r2SCAN meta-GGA predicts that LaAsS (Pnma) has a root-mean-square displacement of La along one axis at 298 K of 0.077 Å, a root-mean-square displacement of As along one axis at 298 K of 0.088 Å and a root-mean-square displacement of S along one axis at 298 K of 0.083 Å.
r2SCAN meta-GGA gives K2(HF)4(HF2)F (P21/c) a root-mean-square displacement of K along one axis at 298 K of 0.162 Å, a root-mean-square displacement of H along one axis at 298 K of 0.196 Å and a root-mean-square displacement of F along one axis at 298 K of 0.188 Å.
r2SCAN meta-GGA gives Zr2ON2 (I4/mmm) a root-mean-square displacement of Zr along one axis at 298 K of 0.068 Å, a root-mean-square displacement of O along one axis at 298 K of 0.127 Å and a root-mean-square displacement of N along one axis at 298 K of 0.081 Å.
r2SCAN meta-GGA predicts that B20 CoGe has a root-mean-square displacement of Co along one axis at 298 K of 0.071 Å and a root-mean-square displacement of Ge along one axis at 298 K of 0.069 Å.